CdHgS2(100) slab (space group No. 31), 12.7-Å-thick slab by r2SCAN => VBM depth below vacuum 5.9 eV
rocksalt CsCl(001) slab (space group No. 225), 13.8-Å-thick slab by PBE => VBM depth below vacuum 5.8 eV [lab value: CsCl (Pm-3m): ionisation energy 7.71 eV (photoelectric threshold)]